First-principles data

| crystal | symmetry | case | theory | remark | result |
|---|---|---|---|---|---|
| Ag1 Ti1 Zr1 (0 0 1) surface | No. 129 | d_slab = 9.3 Å | HSE | - | computed energy band gap 0.00 eV |
| In3 S4 | No. 141 | Ti-for-In substitution (4-fold site), sublattice concentration 1/12 | r²SCAN | - | mean density of states in a window of roughly ±0.4 eV centred on EF 0.310 states/eV per atom; spin polarization near the Fermi level 6.18 %; cell spin magnetic moment 1.998 μ_B; largest local magnetic moment (spin contribution) 1.300 μ_B |
| Rh3Sn | Pm-3m | (111) surface, 11.3 Å film | WC | - | mean density of states in a window of roughly ±0.2 eV centred on EF 1.142 states/eV per atom |
| B1 Ga1 Ta4 (1 1 0) surface | No. 124 | d_slab = 8.5 Å | HSE | doubtful | mean density of states in a window of roughly ±0.2 eV centred on EF 0.618 states/eV per atom |